Simulation summary

tetragonal Al$_{2}$ZnGeN$_{4}$ (I$\bar{4}$2m) | HSE | calculated band gap 4.28 eV
orthorhombic SnRh$_{2}$Sb (Pmc2$_{1}$) | r²SCAN | spin polarisation of the current, negative for the minority spin 0.00 % | lowest plasma frequency of any direction 2.64 eV | highest plasma frequency of any direction 4.68 eV | resistivity times mean free path 29.4 10⁻¹⁶ Ω m² | resistivity times mean free path, along the best axis 16.7 10⁻¹⁶ Ω m² | resistivity times mean free path, along the worst axis 54.9 10⁻¹⁶ Ω m²
Ca4Al2Si2O11 (C2) | HSE | lattice thermal conductivity in HSE06 at 300 K in the best direction 3.74 W/(m K)
trigonal CdMgSeS (P3m1) | strained cells' levels (r2SCAN, without spin-orbit coupling) | electrons' deformation potential 3.3 eV
rhombohedral AuSiP (R3m), gap: own, wavelength: 589, thickness: 500 | r2SCAN with independent particles and r2SCAN+rVV10's gap, where absorption reaches 1 per μm (remark: by direct transitions alone, 0.17 eV above the indirect gap) | photon energy at which absorption reaches 1 per μm 1.23 eV
rhombohedral AgSb$_{3}$ (10$\bar{1}$7) surface (R$\bar{3}$m) | r2SCAN+rVV10 (remark: perhaps lowered by a distortion) | surface energy 0.56 J/m²
orthorhombic Rh$_{2}$NiMg$_{3}$ (010) surface (Cmmm), ISPIN = 1 | GGA-PBEsol | work function 4.25 eV
RaAg2GeS4 (I222), (010) surface | r2SCAN+rVV10 (remark: perhaps lowered by a distortion) | surface energy 0.55 J/m²
Mg2Cd2Te3Se (Cm) | r2SCAN+rVV10 | volume 32.0 Å³ per atom
neodymium tin telluride Nd2SnTe (I4_1/amd), (101) surface | r²SCAN | work function 3.49 eV
rhombohedral GaFe$_{15}$Ge$_{4}$ (R$\bar{3}$m) | r²SCAN | density 8.33 g/cm³ | energy above competing phases 65 meV/atom | cohesive energy 4.44 eV/atom | states at Fermi level 0.77 per eV per atom
cubic ZnBa$_{2}$TeO$_{6}$ (Fm$\bar{3}$m) | Boltzmann equation in r2SCAN | share of the lattice thermal conductivity that is tunnelling between modes at 300 K by the Boltzmann equation in r2SCAN 6.24 % | ratio of the best direction's lattice thermal conductivity to the worst's at 300 K by the Boltzmann equation in r2SCAN 1.00 | lattice thermal conductivity in its worst direction at 300 K by the Boltzmann equation in r2SCAN 4.45 W/(m K) | mean width of the phonons, as a share of their frequency, at 300 K by the Boltzmann equation in r2SCAN 2.21 % | mean lattice thermal conductivity in r2SCAN at 300 K 4.45 W/(m K)
monoclinic Bi$_{2}$Te$_{3}$ (bismuth telluride) (C2/m) | r²SCAN | electronic permittivity 23.59; vs measured: Bi2Te3 (phase not stated): electronic permittivity 85 (in the basal plane, 15 K, infrared reflectance)
tetragonal SbTe$_{3}$ (102) surface (P4/mmm) | r2SCAN+rVV10 | surface energy 0.35 J/m²
V3B4 (Immm) | r²SCAN | shear modulus 249 GPa | Young's modulus 583 GPa
orthorhombic AlSiCN (Pmn2$_{1}$) | DD-r2SCANH | excess of the least direct gap over the band gap by DD-r2SCANH 0.78 eV
Ag2NiF6 (P21/c) | r²SCAN | density 5.36 g/cm³ | energy above competing phases 24 meV/atom | cohesive energy 3.35 eV/atom
Hf3TaN2 (Cmcm) | r²SCAN | magnetic moment 0.00 μB per atom
orthorhombic Ti$_{2}$GdNaO$_{6}$ (Pmn2$_{1}$) | Boltzmann equation in r2SCAN | share of the lattice thermal conductivity that is tunnelling between modes at 300 K by the Boltzmann equation in r2SCAN 26.81 % | mean width of the phonons, as a share of their frequency, at 300 K by the Boltzmann equation in r2SCAN 3.52 %
low-temperature tetragonal NiLa$_{2}$O$_{4}$ | Boltzmann equation in r2SCAN+U | share of the lattice thermal conductivity that is tunnelling between modes at 300 K by the Boltzmann equation in r2SCAN+U 24.76 % | mean width of the phonons, as a share of their frequency, at 300 K by the Boltzmann equation in r2SCAN+U 5.01 %
tetragonal YB$_{2}$C$_{2}$ (P4/mbm) | r²SCAN | volume 10.2 Å³ per atom
tetragonal In$_{4}$Au$_{3}$K (P4/mmm) | r²SCAN | formation energy -0.33 eV per atom
hexagonal W$_{3}$Zn$_{2}$O$_{8}$ (P6$_{3}$mc) | r2SCAN+U | share of the heat-carrying phonons' scattering that is by four-phonon collisions at 300 K by the Boltzmann equation in r2SCAN+U 4.8 % | rise in the lattice thermal conductivity in r2SCAN+U at 300 K with one isotope of each element 1.2 %
rhombohedral Sc$_{4}$Sr$_{3}$O$_{9}$ (R3) | G0W0@r2SCAN, with spin-orbit coupling where it matters, at 300 K | density-of-states mass of the holes by G0W0 5.65 mₑ